Simulation summary

According to DFT (PBEsol), MoTa2Ti (space group Immm, No. 71) (remark: without LO-TO splitting) has a highest-frequency Γ mode without LO–TO splitting of 229 cm⁻¹.